Calculated properties

Task: estimate the PBEsol (partly with r2SCAN force constants) + T-matrix and Boltzmann transport result for Pt$_{i}$ in β-silicon nitride (charge state 0, defect concentration 1×10²⁰ cm⁻³, T = 300 K, within the RTA) (remark: the same calculation in r2SCAN missed its lab check; may not be converged in the phonon mesh; the change in the bonds probably reaches beyond the atoms calculated; this method makes the pure crystal's conductivity far too high).
Answer: frequency below which phonons carry 50% of the heat 5.2 THz and phonon mean free path ℓ at which the normalised accumulated κ is 50% 110 nm

Task: estimate the HSE06 (partly with r2SCAN force constants) + T-matrix and Boltzmann transport result for Pb$_{C}$ in 3C-silicon carbide (within the relaxation time approximation at 300 K, 1 × 10^20 defects per cm^3, each with charge +3 and 3 unpaired electrons, no scattering by free carriers) (remark: the same calculation in r2SCAN missed its lab check on dopants that give free carriers; the defect's scattering is probably a little low; leaves out scattering by the defect's spin or reorientation; from a small supercell, whose images affect the defect strongly).
Answer: frequency below which phonons carry 50% of the heat 5.5 THz and phonon mean free path ℓ at which the normalised accumulated κ is 50% 150 nm

Q: What does r2SCAN + T-matrix and Boltzmann transport give for Sr$_{Ga}$ in β-gallium oxide (octahedral Ga site, -1 charge state, phonon-carrier scattering neglected, defect concentration 1×10²⁰ cm⁻³, 300 K, RTA) (remark: this method missed its lab check on dopants that give free carriers; the defect's scattering is probably a little low)?
A: The frequency below which phonons carry 50% of the heat is 2.1 THz and the phonon mean free path ℓ at which the normalised accumulated κ is 50% is 61 nm.

Task: estimate the r2SCAN + T-matrix and Boltzmann transport result for Sn$_{Te}$ in zinc telluride (ZnTe) (F$\bar{4}$3m) (charge state -2, free-carrier scattering neglected, defect concentration 1 × 10²⁰ cm⁻³, T = 300 K, RTA) (remark: this method missed its lab check on dopants that give free carriers; the defect's scattering is probably a little low; the change in the bonds probably reaches beyond the atoms calculated).
Answer: frequency below which phonons carry 50% of the heat 0.91 THz and phonon mean free path ℓ at which the normalised accumulated κ is 50% 420 nm

Task: estimate the PBEsol (partly with r2SCAN force constants) + T-matrix and Boltzmann transport result for Au$_{In}$ in zinc-blende indium arsenide (F$\bar{4}$3m) (charge state 0, 2 unpaired spins, defect concentration 1e20 cm⁻³, at 300 K in the relaxation time approximation) (remark: the same calculation in r2SCAN missed its lab check; leaves out scattering by the defect's spin or reorientation; from a small supercell, whose images affect the defect strongly; the host's gap nearly or wholly closes in this functional).
Answer: frequency below which phonons carry 50% of the heat 0.79 THz and phonon mean free path ℓ at which the normalised accumulated κ is 50% 160 nm

Q: What does PBEsol (partly with r2SCAN force constants) + T-matrix and Boltzmann transport give for Gd on In's site in bixbyite In2O3 (Ia-3) (C2-symmetric In site, neutral, 1e20 defects/cm³, 300 K, relaxation-time approximation) (remark: the same calculation in r2SCAN missed its lab check)?
A: The frequency below which phonons carry 50% of the heat is 1.5 THz and the phonon mean free path ℓ at which the normalised accumulated κ is 50% is 130 nm.

Q: What does PBEsol (partly with r2SCAN force constants) + T-matrix and Boltzmann transport give for Ru on Ga's site in zinc-blende GaP (F-43m) (charge +1, no free-carrier scattering, 1e20 defects/cm³, 300 K, relaxation-time approximation) (remark: the same calculation in r2SCAN missed its lab check on dopants that give free carriers; the defect's scattering is probably a little low; from a small supercell, whose images affect the defect strongly)?
A: The frequency below which phonons carry 50% of the heat is 1.8 THz and the phonon mean free path ℓ at which the normalised accumulated κ is 50% is 680 nm.

Task: estimate the r2SCAN + T-matrix and Boltzmann transport result for H$_{i}$ in zinc-blende gallium antimonide (F$\bar{4}$3m) (charge state +1, free-carrier scattering neglected, defect concentration 1 × 10²⁰ cm⁻³, T = 300 K, RTA) (remark: this method missed its lab check on dopants that give free carriers; the defect's scattering is probably a little low; rough, as an atom is too loosely held to be harmonic).
Answer: frequency below which phonons carry 50% of the heat 1.1 THz and phonon mean free path ℓ at which the normalised accumulated κ is 50% 540 nm

Q: What does HSE06 (partly with r2SCAN force constants) + T-matrix and Boltzmann transport give for Sb$_{Zn}$ in wurtzite zinc oxide (P6$_{3}$mc) (defect charge +2, spin moment 1 μ$_{B}$, 1×10²⁰ defects per cm³, 300 K, BTE-RTA, phonon-electron scattering not included) (remark: the same calculation in r2SCAN missed its lab check on dopants that give free carriers; the defect's scattering is probably a little low; leaves out scattering by the defect's spin or reorientation)?
A: The frequency below which phonons carry 50% of the heat is 2.8 THz and the phonon mean free path ℓ at which the normalised accumulated κ is 50% is 25 nm.

Q: What does r2SCAN + T-matrix and Boltzmann transport give for Cu$_{i}$ in zinc-blende aluminum antimonide (charge state +1, free-carrier scattering neglected, defect concentration 1 × 10²⁰ cm⁻³, T = 300 K, RTA) (remark: this method missed its lab check on dopants that give free carriers; the defect's scattering is probably a little low)?
A: The frequency below which phonons carry 50% of the heat is 1.2 THz and the phonon mean free path ℓ at which the normalised accumulated κ is 50% is 360 nm.

Q: What does r2SCAN + T-matrix and Boltzmann transport give for Pd$_{Mg}$ in rock-salt magnesium oxide (charge state +2, free-carrier scattering neglected, defect concentration 1 × 10²⁰ cm⁻³, T = 300 K, RTA) (remark: this method missed its lab check on dopants that give free carriers; the defect's scattering is probably a little low)?
A: The frequency below which phonons carry 50% of the heat is 6.1 THz and the phonon mean free path ℓ at which the normalised accumulated κ is 50% is 25 nm.

Task: estimate the HSE06 (partly with r2SCAN force constants) + T-matrix and Boltzmann transport result for Cr$_{B}$ in zinc-blende boron phosphide (charge state -1, free-carrier scattering neglected, defect concentration 1 × 10²⁰ cm⁻³, T = 300 K, RTA) (remark: the same calculation in r2SCAN missed its lab check on dopants that give free carriers; from a small supercell, whose images affect the defect strongly).
Answer: frequency below which phonons carry 50% of the heat 3.0 THz and phonon mean free path ℓ at which the normalised accumulated κ is 50% 840 nm